Ti2TaC (space group P63/mmc) was studied in PBEsol+DMFT, where its maximum long-time d-shell magnetic moment in the paramagnetic phase equals 0.071 Bohr magnetons, its max. instantaneous d moment equals 1.547 Bohr magnetons and its quasiparticle mass enhancement equals 1.073.
D03 Mn3Si was studied in PBEsol+DMFT, where its maximum long-time d-shell magnetic moment in the paramagnetic phase equals 2.677 Bohr magnetons and its max. instantaneous d moment equals 3.037 Bohr magnetons.
Ba2Pd3P3 (space group Immm) was studied in PBEsol+DMFT, where its maximum long-time d-shell magnetic moment in the paramagnetic phase equals 0.019 Bohr magnetons, its max. instantaneous d moment equals 0.688 Bohr magnetons and its quasiparticle mass enhancement equals 1.007.
Within PBEsol+DMFT, Fe3Pt4Cu (space group P4/mmm) is found to have a maximum long-time d-shell magnetic moment in the paramagnetic phase of 2.588 Bohr magnetons and a max. instantaneous d moment of 2.821 Bohr magnetons.